Computed values

1. an adatom of Bi on free-standing monolayer 2H-MoS2: HSE lowest-energy charge state for a mid-gap Fermi level 0.00 e, highest accessible stable charge state q 1 e, most negative thermodynamically stable charge 0.00 e
2. freestanding 2H-WS2 (monolayer, 2% biaxial tensile strain) with one adsorbed W atom: rev-vdW-DF2 lowest-energy charge state for a mid-gap Fermi level 0.00 e